Computed values

compound; case; method; remark; log10 of the rate constant of the reaction from the adsorbed state in s⁻¹ (250 °C)
amorphous SiO2 with 4.1×10¹⁴ OH/cm²; "reaction [C2H3O2]* + Ru(EtCp)(NC4H4) → EtCp* + [C2H3O2]Ru(NC4H4) (Ru(EtCp)(NC4H4) = (ethylcyclopentadienyl)(pyrrolyl)ruthenium) at a full inhibitor layer of acetic acid (bound by AcOH + OH* → C2H3O2* + H2O; 3.4 per nm²), less one molecule per cell,, 1.45 nm² cell, gas at 10 Pa"; transition-state theory on ωB97M-V//r²SCAN+rVV10; "not checked against measurements; from a constrained structure, not a true saddle; one patch of a glass that a learned potential made; the slab has a lower form; with estimated vibrations"; -23.2